Simulation summary

YScTa2O8 (P2), ε_[100] = -0.75%, uniaxial / LDA / energy relative to the unstrained cell 0.212 meV/atom / uniaxial stress, positive in tension -1.086 GPa
wurtzite BAs (P63mc), +2.4% biaxial strain in the (0001) plane, other dimensions held / GFN1-xTB (tight binding) / energy relative to the unstrained cell 18.50 meV/atom / mean in-plane stress, positive in tension 8.925 GPa
ordered WS1.5Se0.5, 2D sheet, in-plane ε_xx = ε_yy = +1% / GFN1-xTB (tight binding) / energy relative to the unstrained cell 2.485 meV/atom / mean in-plane stress, positive in tension 1.297 N/m
ordered Ge0.125Si0.875C (P3m1), applied [1-100]–[0001] shear of +2.25% / PBE / energy relative to the unstrained cell 2.587 meV/atom / shear stress 3.444 GPa
alpha-silicon nitride, ε_[0001] = +1.2%, uniaxial / PET-OMat-S+D3(BJ) (machine-learned potential) / energy relative to the unstrained cell 1.781 meV/atom / uniaxial stress, positive in tension 4.554 GPa
β-cristobalite silica (Fd-3m), (110) plane strained biaxially by -2% / non-SCC DFTB (tight binding) / energy relative to the unstrained cell 10.78 meV/atom / mean in-plane stress, positive in tension -5.333 GPa
Rb3TiF7 (P4/mbm), (001) plane strained biaxially by +1%, remaining dimensions unchanged / SevenNet-l3i5 (machine-learned potential) / energy relative to the unstrained cell 0.518 meV/atom / mean in-plane stress, positive in tension 0.427 GPa
KNbO3 (Pm-3m), +2% biaxial strain in the (001) plane / PBEsol / energy relative to the unstrained cell 13.31 meV/atom / mean in-plane stress, positive in tension 8.341 GPa
ordered MoTe0.75S1.25 (Cm), (100) plane strained biaxially by -1.5%, remaining dimensions unchanged / PBE+D3(BJ) / energy relative to the unstrained cell 6.823 meV/atom / mean in-plane stress, positive in tension -3.567 GPa
Ba2CaAs2 (Cmc21), (001) plane strained biaxially by +2.4% / PET-MAD-S 1.6 (machine-learned potential) / energy relative to the unstrained cell 7.514 meV/atom / mean in-plane stress, positive in tension 1.292 GPa
TiRuO4 (P21/c), +3% biaxial strain in the (010) plane, other dimensions held / PBE (remark: doubtful) / energy relative to the unstrained cell 28.60 meV/atom
Mn6AgZnN2 (P4/mmm), +2.4% strain along the [100] axis, no transverse cell relaxation / MACE-MPA-0 (machine-learned potential) / energy relative to the unstrained cell 4.095 meV/atom / uniaxial stress, positive in tension 4.476 GPa